Crystal, Space group, System, Theory, Remark, Result
reaction Ru(cymene)(chd)* + O* → Ru(cyclo[C(CH(CH3)2)CHCHC(CH2)CHCH])(chd)* + OH* on Ru(0001) precovered with 5.0 O per nm², -, "1.59 nm² cell, chd: 1,3-cyclohexadiene, cymene: p-cymene", optB88-vdW//rev-vdW-DF2, the same calculation in rev-vdW-DF2 missed its lab check on clean surfaces' barriers; the clean surface's cell may differ in width, ΔETS relative to the clean surface (gas-phase reference for both) 0.80 eV
amorphous Ga-Zn oxide (Ga:Zn = 1:2), -, "O atom (bonded to 4 Zn; 3.09 Å from the defect) at an O vacancy (charge +2; the missing O was bonded to 1 Ga and 2 Zn; nearest metals Zn at 1.9 Å, Ga at 2.2 Å, Zn at 2.6 Å, Ga at 3.2 Å and Ga at 3.9 Å)", LAK on r²SCAN geometries, such values missed their lab check; a learned potential made the glass; includes a lasting rearrangement of the glass, ¹⁷O C_Q 1.54 MHz
a-InZnO (In:Zn = 5:1), -, "In atom (neighbours O at 2.10, 2.16, 2.19 and 2.20 Å; nearest metal In at 3.16 Å; 1.99 Å from the defect) with the most spin in its sphere at an O vacancy with one H 2.6 Å away (charge 0; as H on metal; the missing O was bonded to 3 In; the metals nearest to the vacant site are In at 2.0 Å, In at 2.1 Å, In at 2.3 Å, Zn at 3.3 Å and Zn at 3.3 Å)", r2SCAN meta-GGA, not checked against measurements; a learned potential made the glass; it may ionize in a larger cell; this method's Ga and In couplings were 30 to 70% too small in two measured radicals; the isotropic part lacks core polarization; this form is never the stable one in HSE06, A_iso(¹¹⁵In) 3359 MHz; ¹¹⁵In A-tensor principal value (smallest by absolute value) 3289 MHz; A_mid(¹¹⁵In) (hyperfine principal value of intermediate magnitude) 3293 MHz; ¹¹⁵In HFCC (largest-magnitude principal component) 3496 MHz
CHNH2(ads) → CNH2(ads) + H(ads) on Si-terminated Mo5Si3(110), -, -, r²SCAN+rVV10//rev-vdW-DF2, not checked against measurements, "reaction energy relative to isolated adsorbed species, without coadsorbate interactions -0.39 eV"
near-interface In_P in the Al2O3/In-terminated InP(001) system, -, "4.7 Å into the InP from interface 2, the lower cation-terminated (001) face of InP against Al2O3, at a site bonded to 4 In", HSE06 hybrid DFT, one site in one model, "total spin moment in charge state +1 1 μB; distance from the In atom to its nearest bonded neighbour, In, charge state +1 2.748 Å; intrinsic atomic orbital charge, In atom, q = +1 -0.03 e; Hirshfeld spin on the main spin-bearing atom, In, q = +1 0.28 μB"
cubic diamond (Fd-3m) with 1.56% substitution of C by Sn (dopant density 2.8×10²¹ cm⁻³), -, "periodic array of neutral dopants, at the undoped r2SCAN lattice, no spin-orbit coupling", LAK on r²SCAN geometries, not checked against measurements; other states lie between the host-like edges, calculated energy gap between the highest occupied and lowest unoccupied bands of the doped cell on the k-point mesh 4.047 eV
rutile SnO2, P42/mnm, "Zn on Sn's site next to interstitial H, charge 0, spin 1/2, about C1 symmetry, nucleus: H with 1 O at 0.98 Å, part of the defect, 2.97 Å from the atom with the most spin", DD-PBE0 on HSE06 geometries, -, ¹H isotropic hyperfine coupling constant 0.03 MHz; axial component b of the ¹H hyperfine tensor (with A∥ = a + 2b) 2.58 MHz; ∫(ρ↑ − ρ↓) dV over the atom's Voronoi cell -0.001 electrons
gaseous AlMe2(OAc), -, name: (acetato)dimethylaluminium, binary-encounter-Bethe (BEB) theory on Hartree-Fock orbitals with an ωB97M-V threshold, this method missed its lab check, total electron ionization (EI) cross-section maximum 15.1 Å²